First-principles data

- CoCu₃ in C2/c, no. 15: PBEsol net moment 0.36 μB/atom
- TaWC in P3m1, no. 156, W_{Ta}×, periodic cell with 27 atoms: PBEsol density of states within about 0.4 eV of the Fermi level 0.365 states/eV per atom
- Hf₅ZrN₆O₃ in Cm, no. 8: r2SCAN (remark: doubtful: it includes the strain energy of another functional's geometry) energy of mixing from Hf2N2O and Zr2N2O in the Cm structure 3.126 meV/atom
- ordered CdSe₀.₇₅S₀.₂₅ in P-43m, no. 215: Stillinger-Weber (force field) bulk modulus 55 GPa
- InTe in Fm-3m, (001) surface, 9.2 Å film: PBE (remark: doubtful: it includes the strain energy of another functional's geometry) surface energy 0.13 J/m2
- Ta₂O₅ in Cmmm, no. 65, Mo_{Ta}, 1 out of 8: PBEsol substitution energy 3.67 eV
- zinc-blende InAs, As_{In}×, supercell size: 32 atoms, chemical potential limit: As-rich: PBEsol defect formation energy 1.25 eV
- cubic SrTiO₃, Ti_{Sr}×, periodic cell with 40 atoms: revPBE net spin moment of the cell 1.98 μB, largest spin moment on one atom 1.404 μB